Simulation summary

ScLaSi2 (Amm2) by SCAN => near-Fermi-level density of states (DOS, window half-width ≈ 0.2 eV) 0.707 states/eV per atom, average band velocity magnitude at EF 2.855 10⁵ m/s